r2SCAN + T-matrix and Boltzmann transport gives substitutional manganese on the carbon site in 3C-CSi (charge +2, 3 unpaired electrons, Mn relaxed off the site, like an interstitial beside a vacancy, no free-carrier scattering, 1e20 defects/cm³) (remark: this method missed its lab check on dopants that give free carriers; the defect's scattering is probably a little low; leaves out scattering by the defect's spin or reorientation; may not be converged in the phonon mesh) a kL (T = 200 K) of 244 W m⁻¹ K⁻¹, a kL (T = 400 K) of 143 W m⁻¹ K⁻¹ and a kL (T = 600 K) of 106 W m⁻¹ K⁻¹.